First-principles data

formula, system, method, backward pull on the AlF unit 9.04 fs into the trajectory [eV/Å], backward pull on the AlF unit 21.25 fs into the trajectory [eV/Å], backward pull on the AlF unit 37.35 fs into the trajectory [eV/Å], backward pull on the AlF unit 63.5 fs into the trajectory [eV/Å], backward pull on the AlF unit 92.76 fs into the trajectory [eV/Å]
clean Al(110) + 6.7 F/nm², "recoil ejection of AlF from the surface, 8.25 eV center-of-mass recoil of AlF along the outward normal, with its Al atom 1.64 Å below the highest atom and 4 Al-F bonds to the substrate, cell area 0.90 nm², T = 0 K, one trajectory", r2SCAN molecular dynamics, 5.37, 6.37, 2.73, -0.01, -0.01